First-principles data

pyrite-type cobalt diselenide by r2SCAN -> total magnetic moment per atom 0.32 μB per atom